First-principles data

the transition state of the gas-phase ligand exchange TiI4 + Al(CH3)3 → Ti(CH3)I3 + Al(CH3)2I, singlet path, step 1 of 2; ωB97X-D3(BJ); modulus of the imaginary frequency ω‡ 78 1/cm; Hirshfeld fragment charge (first reactant) 0.22 e
amorphous In-Ga-O with In:Ga = 2:1, O atom (bonded to 3 In; 2.98 Å from the defect) at an O vacancy holding one H (charge -1; as H on metal; the missing O was bonded to 2 In and 1 Ga; nearest metals In at 1.8 Å, In at 2.2 Å, Ga at 2.9 Å, Ga at 3.2 Å and Ga at 3.2 Å); HSE06 on r²SCAN geometries (remark: such values missed their lab check; a learned potential made the glass; it may ionize in a larger cell; metals trap two of the electrons, and in HSE06 such forms are almost never as stable as charge +1); ¹⁷O C_Q 3.01 MHz
pristine W(110), reaction Hf(NMe2)4 → Hf(NMe2)3* + NMe2* (Hf(NMe2)4 = tetrakis(dimethylamido)hafnium) at a full inhibitor layer of hexanethiol (bound by HexSH → C6H13S* + ½ H2; 6.1 per nm²), in-plane cell area 1.48 nm²; optB88-vdW//r²SCAN+rVV10 (remark: not checked against measurements; from a constrained structure, not a true saddle; the inhibitors move aside, over an unknown barrier); ΔETS (vs. separated reactants) 12.61 eV; ΔE‡ (from the adsorbed state) 13.18 eV; ΔE‡ shift of the TS level by the inhibitor (inhibited − uninhibited, best site on each) 15.57 eV
MoCp(CO)2(NO) adsorbed on Mo(321); r²SCAN+rVV10//rev-vdW-DF2 (remark: the same calculation in rev-vdW-DF2 missed its lab check on binding energies); Gibbs free energy change on adsorption (harmonic) at 200 °C and 10 Pa -5.50 eV; Gibbs free energy change on adsorption (harmonic) at 300 °C and 10 Pa -5.15 eV; Gibbs free energy change on adsorption (harmonic) at 400 °C and 10 Pa -4.80 eV
gallium(III) nitride, Cr_Ga center, overall spin moment 2 μB when the defect charge is +1, 3 μB when it is 0; r²SCAN + one-dimensional multiphonon theory with HSE06 coupling (remark: other routes probably dominate; such values missed their lab check badly, and real capture can be far faster); electron capture cross section by direct multiphonon emission at 300 K for the defect in charge state +1 1.5e-16 cm²
zinc-blende SiGe, B_Si–v_Si complex, an ordered alloy, charge -1, spin 1, about Cs symmetry, nucleus: Si with 4 Ge at 2.40 to 2.43 Å, 5.74 Å from the atom with the most spin, mean of 2 alike; DD-PBE0 on HSE06 geometries; Voronoi atomic spin population ρ 0.058 electrons
exchange reaction Al(CH3)2Cl(g) + SiCl4(g) → Al(CH3)Cl2(g) + SiCl3CH3(g); PBE0-D3(BJ)//ωB97X-D3(BJ) (remark: not checked against measurements); enthalpy change from reactants to products at 298 K -87.0 kJ/mol
near-surface diffusion of C deeper into Al/Sc-terminated Al3Sc(111), 1.1 C atoms/nm², from the lowest-energy site within 2.15 Å below the surface to the lowest-energy site at a depth of 2.15–4.3 Å; rev-vdW-DF2 + harmonic transition-state theory (remark: not checked against measurements); rate constant at 200 °C expressed as log₁₀(k/s⁻¹) -7.9; rate constant at 300 °C expressed as log₁₀(k/s⁻¹) -4.2; rate constant at 400 °C expressed as log₁₀(k/s⁻¹) -1.6
bare Si(001)-2×1 surface, reaction PCl3(g) → PCl2* + Cl* (dissociative adsorption; the two halves go to opposite ends of two neighbouring dimers) at whichever two nearby dimer atoms give the lowest path (bare Si and bare Si), in-plane supercell area 2.36 nm²; transition-state theory on r²SCAN+rVV10 (remark: this method missed its lab check on barriers); decadic logarithm of the rate per available site in 1/s, from the gas phase over the barrier, at 1 Torr and 400 °C 4.5; decadic logarithm of the rate per available site in 1/s, from the gas phase over the barrier, at 1 Torr and 600 °C 3.7; decadic logarithm of the rate per available site in 1/s, from the gas phase over the barrier, at 1 Torr and 800 °C 3.2; decadic logarithm of the rate per available site in 1/s, from the gas phase over the barrier, at 1 Torr and 1000 °C 2.9; log10 of the surface reaction rate constant in s⁻¹, starting from the adsorbed state, at 400 °C 9.7; log10 of the surface reaction rate constant in s⁻¹, starting from the adsorbed state, at 600 °C 10.3
Mo at the fcc Cu Σ9 (221)[1-10] symmetric tilt GB, Γ = 1/0.77 atoms/nm²; DFT-r2SCAN (remark: not checked against measurements); free-surface segregation energy, ΔE_seg^FS, relative to substitutional solute in bulk Cu, with the solute where cleavage leaves it (negative = segregation favored) 0.25 eV
TaN-capped fcc Al(111) with a thin, melt-quenched cap, 43 atoms/nm² layer, averaged over 2 samples, 111 Å² surface cell; r²SCAN + Boltzmann transport (remark: this method missed its lab check; a learned potential made the layer); complement of the specularity parameter, 1 - p (0 for specular scattering) 0.947; resistivity increase due to surface scattering times film thickness, per surface, for thick films 8.97 μΩ cm nm
8-layer stack of BN in Ab Bc Ca Ab Bc Ca Ab Bc stacking, site order: bottom to top, uppercase = anion; rev-vdW-DF2 (remark: not checked against measurements); VBM relative to the vacuum level above -5.054 eV; CBM energy referenced to the top-surface vacuum level -1.608 eV
N2O adsorbed on bare α-quartz SiO2(0001), closed by siloxane bridges, coverage 0.70 per nm², intact; r²SCAN+rVV10; shortest adsorbate-surface N(ads)···O(surf) contact (non-bonded) 3.02 Å; largest N-N bond length change, adsorbed minus free molecule -0.001 Å; maximum change in N–O bond length upon adsorption 0.001 Å
gas-phase DEA reaction CF3OCHF2 + e⁻ → CHF2OCF2⁻ + F, parent molecule: difluoromethyl trifluoromethyl ether; ωB97M-V//ωB97X-D3(BJ) (remark: not checked against measurements); thermochemical threshold Eth(0 K) 3.31 eV
Si3Ge (P-4m2) with P on 0.694% of the Si sites (2.5×10²⁰ cm⁻³), ordered alloy, periodic array of neutral dopants, site beside 4 Si, at the undoped r2SCAN lattice, site symmetry -42m; DFT-r2SCAN (remark: the same calculation in HSE06 missed its lab check; another form is close in energy, and other methods may prefer it); change in the electron optical mass on including SOC (rigid bands of the undoped host filled with as many electrons) 0.0 %
gas-phase reaction e + Sb(NH2)3 → NH2⁺ + Sb(NH2)2 + 2e; B2GP-PLYP-D3(BJ)//ωB97X-D3(BJ) (remark: not checked against measurements); thermochemical threshold Eth(0 K) 13.97 eV